Computed values

RPBE run on an O vacancy near the interface of amorphous SiO2 on amorphous InGaZnO4, 5.9 Å into the amorphous SiO2 from interface 2, total charge 0, reaction: Si-Si + H2 → Si-H + H-Si (remark: one path at one site in one model; may include a change elsewhere in the stack; not checked against measurements) finished: forward energy barrier = 2.62 eV, reverse reaction barrier = 1.80 eV, ΔE = E_final − E_initial = 0.82 eV
r2SCAN+rVV10 run on a regular Zn-O bond near the interface of amorphous Al2O3 on amorphous InGa3Zn2O8, 1.6 Å into the amorphous InGa3Zn2O8 from interface 1, total charge 0, reaction: Zn-O + H2O → Zn-OH + H-O (remark: one path at one site in one model; the bonds that change differ from those named; not checked against measurements) finished: forward energy barrier = 0.80 eV, reverse reaction barrier = 0.50 eV, ΔE = E_final − E_initial = 0.30 eV
HISS run on C dangling bond (three Si back bonds) near the interface of SiO2 with the polar faces of 4H-SiC, 0.8 Å into the 4H-SiC from interface 2, the C face, (000-1), of 4H-SiC against SiO2, total charge 0, reaction: C-H + HF → C-F + H2 (remark: one path at one site in one model; more than one step, with one saddle converged; not checked against measurements) finished: forward energy barrier = 5.69 eV, reverse reaction barrier = 3.43 eV
HISS run on nitrogen vacancy near the Al2O3/Al0.25Ga0.75N(0001) interface, 1.5 Å into the Al0.25Ga0.75N from interface 1, the Ga face, (0001), of Al0.25Ga0.75N against Al2O3, total charge +2, reaction: H in the N vacancy → the vacancy + H on a nearby anion (remark: one path at one site in one model; not checked against measurements) finished: forward energy barrier = 1.98 eV
r2SCAN+rVV10 run on near-interface Si dangling bond with three O neighbours in SiO2/Si(001) (model 2), 2.6 Å into the amorphous SiO2 from interface 1, total charge 0, reaction: Si• + HF → Si-F + H (remark: one path at one site in one model; the released atom ends up bonded, not free; the reactants have a lower arrangement; not checked against measurements) finished: forward energy barrier = 0.23 eV
HISS run on O vacancy near the interface of SiO2 on Si-strained Si0.75Ge0.25(001), 5.7 Å into the amorphous SiO2 from interface 1, total charge 0, reaction: Si-Si + H2O → Si-OH + H-Si (remark: one path at one site in one model; not checked against measurements) finished: forward energy barrier = 1.19 eV, reverse reaction barrier = 3.40 eV, ΔE = E_final − E_initial = -2.20 eV
r2SCAN+rVV10 run on silicon dangling bond back-bonded to three silicon atoms near the interface of HfO2 with Si(001), 0.7 Å into the Si from interface 2, the lower (001) face of Si against HfO2, total charge 0, reaction: Si• + NH3 → Si-NH2 + H (remark: one path at one site in one model; the released atom ends up bonded, not free; more than one step, with one saddle converged; not checked against measurements) finished: forward energy barrier = 1.12 eV, reverse reaction barrier = 1.18 eV
DFT-r2SCAN run on near-interfacial V_O in an amorphous HfO2/In2O3 bilayer, both layers amorphous, 0.0 Å into the amorphous HfO2 from interface 1, total charge +1, reaction: H in the O vacancy → the vacancy + H on a nearby anion (remark: one path at one site in one model; may include a change elsewhere in the stack; more than one step, with one saddle converged; not checked against measurements) finished: forward energy barrier = 2.12 eV
r2SCAN+rVV10 run on oxygen vacancy near the interface between Al2O3 and As-terminated In0.5Ga0.5As(001), 1.0 Å into the amorphous Al2O3 from interface 1, the upper As-terminated (001) face of In0.5Ga0.5As against Al2O3, total charge 0, reaction: the O vacancy + H2 → 2 H on its cations (remark: one path at one site in one model; not checked against measurements) finished: forward energy barrier = 0.52 eV
r2SCAN+rVV10 run on dangling bond on a Si atom bound to one O and two other Si atoms in the vicinity of the interface of HfO2-capped nitrided SiO2 on Si(001), 0.4 Å into the Si from interface 1, the upper (001) face of Si against SiO2, total charge 0, reaction: Si• + H2 → Si-H + H (remark: one path at one site in one model; the released atom ends up bonded, not free; the same calculation in HSE06 missed its lab check) finished: forward energy barrier = 0.84 eV
HISS run on non-defect O atom near the interface of a-In3GaZn2O8 with an a-HfO2 overlayer, 3.4 Å into the amorphous HfO2 from interface 2, total charge +1, reaction: O-H → H on another O, sought towards the channel's middle (remark: one path at one site in one model; not checked against measurements) finished: forward energy barrier = 0.29 eV
DFT-HSE06 run on near-interfacial V_O in an amorphous Al2O3/InGaZn4O7 bilayer, both layers amorphous, 5.1 Å into the amorphous Al2O3 from interface 2, total charge +1, reaction: H in the O vacancy → the vacancy + H on a nearby anion (remark: one path at one site in one model; may include a change elsewhere in the stack; not checked against measurements) finished: forward energy barrier = 2.48 eV, reverse reaction barrier = 1.07 eV, ΔE = E_final − E_initial = 1.41 eV
DFT-HSE06 run on germanium dangling bond back-bonded to three germanium atoms near the interface of GeO2 with Ge(001), 1.5 Å into the Ge from interface 2, total charge 0, reaction: Ge-H → bare Ge + H on a nearby anion (remark: one path at one site in one model; not checked against measurements) finished: forward energy barrier = 0.68 eV, reverse reaction barrier = 0.22 eV, ΔE = E_final − E_initial = 0.46 eV
RPBE run on regular Al–O linkage near the interface of an amorphous Al2O3 film on a bixbyite In2O3(001) surface, 0.4 Å into the amorphous Al2O3 from interface 1, total charge 0, reaction: Al-O + H2O → Al-OH + H-O (remark: one path at one site in one model; the bonds that change differ from those named; not checked against measurements) finished: forward energy barrier = 1.20 eV, reverse reaction barrier = 1.10 eV, ΔE = E_final − E_initial = 0.10 eV
DFT-r2SCAN run on near-interface Si dangling bond (back bonds: 2 Si, 1 O) in Al2O3 on Si(001), 0.6 Å into the Si from interface 1, the upper (001) face of Si against Al2O3, total charge 0, reaction: Si-H + H2O → Si-OH + H2 (remark: one path at one site in one model; not checked against measurements) finished: forward energy barrier = 1.31 eV, reverse reaction barrier = 1.30 eV, ΔE = E_final − E_initial = 0.02 eV
RPBE run on near-interface O dangling bond bonded to three Hf for a-HfO2 on 1L-WS2, 1.4 Å into the amorphous HfO2 from interface 2, total charge 0, reaction: O-H + H′2 → O-H′ + HH′ (remark: one path at one site in one model; more than one step, with one saddle converged; not checked against measurements) finished: forward energy barrier = 0.98 eV, reverse reaction barrier = 0.97 eV
HISS run on regular Si-Si bonding site near the interface of Si(001) with Si4O5N2, 0.1 Å into the amorphous Si4O5N2 from interface 2, total charge 0, reaction: Si-Si + H2 → Si-H + H-Si (remark: one path at one site in one model; more than one step, with one saddle converged; not checked against measurements) finished: forward energy barrier = 2.31 eV, reverse reaction barrier = 1.22 eV
r2SCAN+rVV10 run on threefold-coordinated Si with back bonds to one Ge, one O and one Si near the interface of HfO2/SiO2 on Si-strained Si0.75Ge0.25(001), 0.6 Å into the Si0.75Ge0.25 from interface 1, the upper (001) face of Si0.75Ge0.25 against SiO2, total charge 0, reaction: Si-H + HCl → Si-Cl + H2 (remark: one path at one site in one model; an end point may not be fully relaxed; not checked against measurements) finished: forward energy barrier = 2.61 eV, reverse reaction barrier = 2.17 eV, ΔE = E_final − E_initial = 0.44 eV
DFT-HSE06 run on an N dangling bond (backed by three Ga) near the interface of Si3N4 on GaN(1-100), 1.0 Å into the GaN from interface 2, total charge 0, reaction: N• + H2 → N-H + H (remark: one path at one site in one model; the start was held apart, and is no minimum; a doubtful saddle; no saddle lies above both ends; more than one step, with one saddle converged; not checked against measurements) finished: forward energy barrier = 0.00 eV
HSE06+D3(BJ) run on O vacancy near the interface of amorphous HfO2 on monolayer WSe2, 2.0 Å into the amorphous HfO2 from interface 1, total charge +1, reaction: H in the O vacancy → the vacancy + H on a nearby anion (remark: one path at one site in one model; not checked against measurements) finished: forward energy barrier = 2.72 eV, reverse reaction barrier = 0.48 eV, ΔE = E_final − E_initial = 2.24 eV
DFT-r2SCAN run on V_O defect in the vicinity of the interface between a-Al2O3 and the (11-20) surface of ZnO, 0.5 Å into the ZnO from interface 1, total charge +1, reaction: H in the O vacancy → the vacancy + H on a nearby anion (remark: one path at one site in one model; not checked against measurements) finished: forward energy barrier = 1.69 eV, reverse reaction barrier = 0.64 eV, ΔE = E_final − E_initial = 1.05 eV
DFT-HSE06 run on (Si2Al)≡N• dangling bond near the Si3N4/polar Al0.25Ga0.75N interfaces, 1.2 Å into the amorphous Si3N4 from interface 1, the metal face, (0001), of Al0.25Ga0.75N against Si3N4, total charge 0, reaction: N• + H2 → N-H + H (remark: one path at one site in one model; the released atom ends up bonded, not free; an end point may not be fully relaxed; the start is hardly a minimum; more than one step, with one saddle converged; not checked against measurements) finished: forward energy barrier = 0.00 eV
r2SCAN+rVV10 run on dangling bond on a Ga atom back-bonded to two Sb and one O, near the interface between Al2O3 and GaSb(001) terminated by Ga, 0.2 Å into the GaSb from interface 1, the upper cation-terminated (001) face of GaSb against Al2O3, total charge 0, reaction: Ga• + H2 → Ga-H + H (remark: one path at one site in one model; the released atom ends up bonded, not free; not checked against measurements) finished: forward energy barrier = 1.24 eV
DFT-r2SCAN run on dangling bond on an In atom bonded to two As and one O, close to the interface of In-terminated InAs(001) with HfO2, 0.3 Å into the InAs from interface 1, the upper cation-terminated (001) face of InAs against HfO2, total charge +1, reaction: In-H + H in a bond of the channel → bare In + H2 (remark: one path at one site in one model; the bonds that change differ from those named; not checked against measurements) finished: forward energy barrier = 0.74 eV, reverse reaction barrier = 0.92 eV, ΔE = E_final − E_initial = -0.18 eV
r2SCAN+rVV10 run on regular Si-O bond near the interface of SiO2 on the polar faces of GaN, 1.3 Å into the amorphous SiO2 from interface 1, the Ga face, (0001), of GaN against SiO2, total charge 0, reaction: among the atoms of Si-O + H2, a step that breaks Ga-O and H-H and forms Ga-H and O-H (remark: one path at one site in one model; a more direct path may be much lower; not checked against measurements) finished: forward energy barrier = 2.66 eV, reverse reaction barrier = 2.44 eV
HISS run on near-interfacial V_O in an amorphous Al2O3/In3GaZn2O8 bilayer, both layers amorphous, 2.2 Å into the amorphous Al2O3 from interface 1, total charge +1, reaction: H in the O vacancy → the vacancy + H on a nearby anion (remark: one path at one site in one model; an end point may not be fully relaxed; more than one step, with one saddle converged; the path dips below its start; the reactants have a lower arrangement; not checked against measurements) finished: forward energy barrier = 3.25 eV
r2SCAN+rVV10 run on a regular In-O bond near the interface of amorphous HfO2 on amorphous InGaZn4O7, 0.7 Å into the amorphous InGaZn4O7 from interface 2, total charge 0, reaction: among the atoms of In-O + HF, a step that breaks Ga-F, Zn-O, Zn-O, Zn-O, O-Hf, Hf-O, Hf-O and O-H and forms Zn-F, Zn-O, Zn-O, O-Hf, O-Hf, Hf-O, Hf-O and O-H (remark: one path at one site in one model; a more direct path may be much lower; an end point may not be fully relaxed; may include a change elsewhere in the stack; more than one step, with one saddle converged; not checked against measurements) finished: forward energy barrier = 1.10 eV, reverse reaction barrier = 0.92 eV